DFT results

When P212121 BaGeO3(001) on C2/m SrBi2O4(100) is calculated with r2SCAN+rVV10 with HSE06 band edges, the valence band step from SrBi₂O₄ to BaGeO₃ is -1.24 eV and the conduction band step from SrBi₂O₄ to BaGeO₃ is 0.729 eV.

We ran r2SCAN on B₄Nb₃ (Immm) and found that its net magnetization is 0.00 Bohr magnetons per atom.

We ran r2SCAN+rVV10 on trigonal Pr₂O₂Se(011̄1) on top of cubic SrTiO₃(100) and found that its work of separation W_sep is 1.43 J/m², its shortest interatomic distance across the interface is 1.97 Å and its interface dipole potential is -0.381 eV.

When Mg₂SSe₂Zn (Cmc2₁) is calculated with an estimate of the branch point (r2SCAN), the charge neutrality level (CNL) measured from the top of the valence band is 1.94 eV.

When cubic NaBr(100) grown on rhombohedral RbDyS₂(0001) is calculated with r2SCAN+rVV10 with HSE06 band edges (remark: 4f levels left out), the valence band step from RbDyS₂ to NaBr is -4.43 eV and the conduction band step from RbDyS₂ to NaBr is -2.23 eV.

When orthorhombic CaNb₂O₄(010) grown on tetragonal RbAgO(101) is calculated with r2SCAN+rVV10 with HSE06 band edges, the valence band step from RbAgO to CaNb₂O₄ is 1.38 eV and the conduction band step from RbAgO to CaNb₂O₄ is 0.596 eV.

We ran r2SCAN+rVV10 on the WSi₂N₄/MoₓW₁₋ₓSe₂ (x = 0.5) vdW heterojunction and found that its E_bind is 19.2 meV Å⁻², its interface spacing is 3.38 Å and its interface dipole energy is -0.146 eV.

We ran r2SCAN+rVV10 with HSE06 band edges on a ζ-Fe2N-type W₂C(101)/t-ZrO₂(101) stack (remark: this method failed a lab check: a barrier's change between two metals on one substrate) and found that its E_c − E_F at the interface is 1.61 eV and its E_F − E_v at the interface is 4.08 eV.

When cubic Ir₃Ge₇(100) on top of tetragonal HgI₂(001) is calculated with r2SCAN+rVV10, the shortest interatomic distance across the interface is 2.53 Å and the interface dipole potential is -0.349 eV.

We ran r2SCAN on AlP(001) covered by Sr and found that its interface energy is -1.12 J/m².

We ran HSE06 with spin–orbit coupling on Si0.71875Ge0.21875Sn0.0625/Ge on Ge(110) and found that its conduction band step from Si₀.₇₁₈₇₅Ge₀.₂₁₈₇₅Sn₀.₀₆₂₅ to Ge is 0.238 eV, its valence band step from Ge to Si₀.₇₁₈₇₅Ge₀.₂₁₈₇₅Sn₀.₀₆₂₅ is -0.392 eV, its calculated energy gap of Si₀.₇₁₈₇₅Ge₀.₂₁₈₇₅Sn₀.₀₆₂₅ is 0.870 eV and its calculated energy gap of Ge is 0.716 eV.

We ran r2SCAN+rVV10 on cubic V₃Si(100) on top of tetragonal BaTe₂(112) and found that its shortest interatomic distance across the interface is 2.68 Å and its interface dipole potential is 0.375 eV.